DFT results

When AgCuGa2TeSe3 [P1] is calculated with PBEsol, the ΔHf is -0.37 eV atom⁻¹.
When Ta5Ge [Cmmm] is calculated with r2SCAN, the ΔHf is -0.11 eV atom⁻¹.